1. α-cristobalite SiO2(101) with 4.9 single silanols per nm², reaction O-Ta(NMe2)4* + H2O + H2O → O-Ta(NMe2)3(OH)* + HNMe2 + H2O (co-reactant's ligand exchange; following O-H* + Ta(NMe2)5 → O-Ta(NMe2)4* + HNMe2; the grafted Ta is bonded to one O of the surface), 1.63 nm² cell: r2SCAN+rVV10 calculated gap of the thin slab with its surface states (before the step) 3.81 eV, calculated gap of the thin slab with its surface states (at the transition state) 3.10 eV, calculated gap of the thin slab with its surface states (after the step, with any gaseous product gone) 3.63 eV
2. β-Si3N4(0001) with Cl and NH coverages of 6.0 and 6.0 nm⁻², etch step (*N)2(*NH)SiCl + HCl(g) → (*N)(*NH)SiCl2 + *NH (HCl breaking the Si-N back bond (to *N)), supercell cross-section 1.50 nm²: HSE06-D3(BJ)//r2SCAN+rVV10 (remark: one edge is a state of the slab's back; the product is barely a minimum) calculated gap of the thin slab with its surface states (with the products adsorbed) 4.95 eV